We ran LDA on PBEsol geometries on O atoms dispersed at random in the lattice interstices of NiSi$_{2}$ [Fm$\bar{3}$m, no. 225] (5.8 defects per 100 lattice sites) (remark: not fully relaxed) and found that its g(E$_{F}$), electronic density of states per atom at the Fermi level is 0.29 states/(eV atom).

We ran PBEsol on rescaled r2SCAN geometries on a free-standing 0.74 nm thick (111) film of NiAl [Pm-3m] (9 atomic layers, both faces Al-terminated, with 7.1 O atoms/nm² adsorbed in an ordered layer on the top face) and found that its density of states at the Fermi energy per conductor atom is 0.306 states/(eV atom).

We ran PBEsol on rescaled r2SCAN geometries on a free-standing 0.92 nm thick (111) film of CoSi2 [Fm-3m] (9 atomic layers, both faces Si-terminated and cut 0.77 Å above the next Co layer) and found that its g(E$_{F}$), electronic density of states per atom at the Fermi level is 0.839 states/(eV atom).

We ran PBEsol on randomly placed Ti atoms on Si sites in Ti5Si3 [P63/mcm] (6.2 per 100 lattice sites, or 17% of the Si sites) and found that its g(E$_{F}$), electronic density of states per atom at the Fermi level is 0.83 states/(eV atom).

When a free-standing 0.64 nm thick (0001) film of Ru [P63/mmc] (3 atomic layers, with 7.9 F atoms/nm² adsorbed in an ordered layer on the top face) is calculated with PBEsol on rescaled r2SCAN geometries, the density of states at the Fermi energy per conductor atom is 0.738 states/(eV atom).

We ran r2SCAN on PBEsol geometries on randomly placed Os atoms on Si sites in OsSi [Pm-3m] (6.1 per 100 lattice sites, or 12% of the Si sites) (remark: run without spin, though such a defect may be magnetic) and found that its g(E$_{F}$), electronic density of states per atom at the Fermi level is 0.28 states/(eV atom).

We ran r2SCAN on a freestanding 0.64-nm-thick (001)-oriented thin film of Si$_{2}$Ti [Fddd, no. 70] (a < b < c setting, 3 atomic planes, ordered O adatoms on the top face, coverage 5.1 nm⁻²) and found that its density of states at the Fermi energy per conductor atom is 0.426 states/(eV atom).

When a freestanding 0.68-nm-thick (110)-oriented thin film of Ir [Fm$\bar{3}$m, no. 225] (5-layer slab) is calculated with r2SCAN (remark: magnetic here, unlike the bulk, perhaps spuriously; functionals differ widely on its moments), the g(E$_{F}$), electronic density of states per atom at the Fermi level is 1.03 states/(eV atom).

We ran LDA on PBEsol geometries on a random distribution of tantalum vacancies in Si$_{2}$Ta [P6$_{2}$22, no. 180] (defect-to-lattice-site ratio 5.8:100, corresponding to 17% of the tantalum positions) and found that its g(E$_{F}$), electronic density of states per atom at the Fermi level is 0.30 states/(eV atom).

When randomly placed S atoms on N sites in HfN [Fm-3m] (12.0 per 100 lattice sites, or 24% of the N sites) is calculated with r2SCAN on PBEsol geometries, the g(E$_{F}$), electronic density of states per atom at the Fermi level is 0.33 states/(eV atom).

We ran PBEsol on rescaled r2SCAN geometries on a free-standing 0.43 nm diameter [100] nanowire of Ru2Si [Pnma] (6 atoms per repeat, as Ru4Si2) and found that its g(E$_{F}$), electronic density of states per atom at the Fermi level is 1.01 states/(eV atom).

We ran RPBE on rescaled r2SCAN geometries on a freestanding 0.71-nm-thick (111)-oriented thin film of Al$_{3}$Sc [Pm$\bar{3}$m, no. 221] (thickness: 3 atomic layers, adsorbate: Cl (ordered, top side only), coverage: 3.5 atoms/nm²) and found that its density of states at the Fermi energy per conductor atom is 0.526 states/(eV atom).

We ran PBEsol on Al randomly substituted for Ti in Al$_{3}$Ti [I4/mmm, no. 139] (DO22 structure, 6.2 defects/100 lattice sites = 25% of Ti positions) and found that its g(E$_{F}$), electronic density of states per atom at the Fermi level is 0.43 states/(eV atom).

When Ge randomly substituted for Si in MoSi$_{2}$ [I4/mmm, no. 139] (defect-to-lattice-site ratio 5.8:100, corresponding to 9% of the silicon positions) is calculated with PBEsol, the g(E$_{F}$), electronic density of states per atom at the Fermi level is 0.087 states/(eV atom).

We ran PBEsol on rescaled r2SCAN geometries on a free-standing 0.19 nm thick (100) film of Rh [Fm-3m] (1 atomic layer) and found that its g(E$_{F}$), electronic density of states per atom at the Fermi level is 1.94 states/(eV atom).

We ran PBEsol on rescaled r2SCAN geometries on a freestanding 1.1-nm-thick (100)-oriented thin film of Mo [Im$\bar{3}$m, no. 229] (thickness: 7 atomic layers, adsorbate: F (ordered, top side only), coverage: 10.1 atoms/nm²) and found that its density of states at the Fermi energy per conductor atom is 0.819 states/(eV atom).